{"formula": "SbAsS3", "sg": "Pnma", "xc": "HSE06 hybrid DFT", "clamped-ion dielectric permittivity ε(∞)": 10.2, "n": 3.20, "Δn": 1.043, "reflectance R (hν < E_g)": 0.274, "electronic polarisability [Å³ per formula unit]": 21.3}